Calculated properties

According to LC-ωPBE-D3(BJ)/SMD//B3LYP-D4 with no outer waters, the aqueous ligand exchange [Mn(H$_{2}$O)$_{6}$]³⁺ + C$_{3}$H$_{2}$O$_{4}$²⁻ → [Mn(C$_{3}$H$_{2}$O$_{4}$)(H$_{2}$O)$_{4}$]⁺ + 2 H$_{2}$O (ligand, in any protonation state: malonate) (remark: the same calculation in ωB97M-V/SMD missed its lab check; the method's mean absolute error on like measurements is 10.4 log units) has a log10 of the binding constant at 25 °C of 34.1.
At the r2SCAN molecular dynamics level, the recoil ejection of HfF from the surface of fluorinated monoclinic HfO2(-111), with 18.3 F per nm² (kick along the outward normal to the group HfF as a whole with ligands that it shared with its neighbours, which has 4 Hf-O, 3 Hf-F and 1 F-Hf bonds to the surface and whose Hf lies 2.72 Å below the highest atom, 1.31 nm² cell at 0 K, one trajectory after a recoil of 22.25 eV, the departing fragment being the kicked atoms with any ligands that hung on them, less any that have broken away) (remark: may be off, as the trajectory didn't conserve energy well) shows a greatest force pulling the departing fragment back of 7.36 eV/Å and a rise of the departing fragment at the greatest force of 3.47 Å.
According to r2SCAN, an O atom (bonded to 2 In and 1 Ga; 2.58 Å from the defect) at an O vacancy (charge +2; the missing O was bonded to 2 In and 1 Ga; nearest metals In at 2.1 Å, Ga at 2.2 Å, In at 2.5 Å, In at 2.9 Å and In at 3.1 Å) in amorphous ternary oxide containing indium and gallium in a mole ratio of 1 to 2 (remark: such values missed their lab check; a learned potential made the glass; includes a lasting rearrangement of the glass) has a quadrupole coupling C_Q of ¹⁷O of 4.66 MHz and a field-gradient asymmetry η of 0.48.
At the ωB97M-V//ωB97X-D3(BJ) level, the gas-phase protolysis Pt(CH3)3Cp + N2H4 → Pt(NH2NH)(CH3)3 + CpH (remark: this method missed its lab check on transition metals' reaction enthalpies) shows a reaction enthalpy at 298 K of 138.6 kJ/mol, a Gibbs energy of reaction at 100 °C and 1 bar of 135.5 kJ/mol, a Gibbs energy of reaction at 200 °C and 1 bar of 134.2 kJ/mol, a Gibbs energy of reaction at 300 °C and 1 bar of 132.7 kJ/mol and a Gibbs energy of reaction at 400 °C and 1 bar of 131.1 kJ/mol.